DFT results

We ran HSE06 on LaBN2 in R-3c, No. 167 and found that its calculated Eg (direct) is 3.09 eV and its calculated Eg (with SOC) is 3.06 eV.

When Fm-3m MgO(100) on Fm-3m CaS(100) is calculated with r2SCAN+rVV10, the ideal work of separation (W_sep) is 0.422 J/m², the shortest film–substrate distance is 2.94 angstrom and the potential step due to the interface dipole is -0.496 eV.

When Pm-3m ScPt(110) on I-43m Li3NbO4(110) is calculated with r2SCAN+rVV10, the shortest film–substrate distance is 1.97 angstrom and the potential step due to the interface dipole is 0.678 eV.

We ran r2SCAN+rVV10 on In3ClF2 in P4/nmm, No. 129 and found that its mass per unit volume is 5.19 g/cm3, its ΔE vs. competing phases is 40 meV/atom and its cohesive energy Ec is 3.40 eV atom⁻¹.

We ran r2SCAN on CaSb in P6_3/mmc, No. 194 and found that its net magnetization is 0.00 μ_B/atom.

When MgAl2O4(100) on top of Ba2CaWO6(001), lattice match 2 is calculated with r2SCAN+rVV10 with HSE06 band edges, the valence band offset ΔEv (positive if lower in the substrate) is -0.0166 eV and the conduction band offset ΔEc (positive if lower in the substrate) is 3.01 eV.

We ran r2SCAN+rVV10 on a SnS2(0001)/cubic ZrO2(111) junction, lattice match 2 and found that its ideal work of separation (W_sep) is 0.290 J/m², its shortest film–substrate distance is 3.00 angstrom and its potential step due to the interface dipole is -0.00832 eV.

We ran r2SCAN+rVV10 on a Ru(10-10)/CdCl2(0001) junction (remark: this method failed a lab check: work of separation) and found that its ideal work of separation (W_sep) is 0.681 J/m².